Ag3 Mg1 (No. 139) by the RPA on formation and cohesion (on r2SCAN's orbitals) -> formation energy in the random phase approximation -0.14 eV atom⁻¹, RPA cohesive energy 2.54 eV atom⁻¹
Ir1 O7 Sc3(011) surface (No. 20) by HSE06, as a correction to r2SCAN+rVV10 (remark: the crystal distorts in a learned potential) -> ionisation energy calculated with HSE06 6.63 eV, HSE06 electron affinity of the most stable surface 5.03 eV
Co8 Si1(211) surface (No. 139) by DFT-r2SCAN -> specific surface energy 2.4 J/m2
Lu1 O6 Ti8(001) surface (No. 10) by DFT-r2SCAN -> electron work function 3.1 eV
Br4 Cd1 In1 Na1 (No. 62) by DFT-r2SCAN -> magnetization M 0.0 Bohr magnetons per atom
CdF2·2H2O (No. 119) by DFT-HSE06 -> computed VBM–CBM gap 5.6 eV
As2 Cs1 O1 Ti2 (No. 140) by DFT-r2SCAN -> ρ 4.86 g/cc, E_compound − E_competing phases -10 meV/atom, atomisation energy per atom 4.66 eV atom⁻¹, total density of states (TDOS) at E_F 0.43 per eV per atom
Ag15 B1 Cd8 Ge7 Hg1 Se32(01-1) surface (No. 1) by DFT-r2SCAN -> specific surface energy 0.3 J/m2
Lu1 Ni8 Pd10 Sc1 Ti4(102) surface (No. 123), NSP calculation by DFT-r2SCAN -> specific surface energy 2.1 J/m2
Ho1 Os3 Re1 Sc1 (No. 160) by DFT-r2SCAN -> ρ 15.44 g/cc, E_compound − E_competing phases 54 meV/atom, total density of states (TDOS) at E_F 0.92 per eV per atom
Mo2 O8 Rh1 Sc1 (No. 71) by r2SCAN+U -> incompressibility 233 GPa
YRh3 (R-3m), (0001) surface, slab: large by BEEF-vdW, on RPBE's structures -> H adsorption energy (BEEF-vdW) -0.59 eV, ΔE_CH3* (BEEF-vdW) 0.01 eV, BEEF-vdW adsorption energy of H relative to that of CH3 -0.60 eV